{"compound": "methylated amorphous SiO2 (a model of SiOCH), with 2.8 Si-CH3 and 1.4 OH per nm²", "system": "reaction MoOF4 → MoOF3* + F* (opening one of the surface's Si-O bonds), 1.45 nm² cell", "method": "r2SCAN+rVV10", "remark": "this method missed its lab check on barriers; a higher saddle may lie on the way; one patch of a glass that a learned potential made; the slab may have a lower form", "activation barrier (from the adsorbed state) [eV]": 1.05, "transition-state energy (relative to the separated reactants) [eV]": 0.14}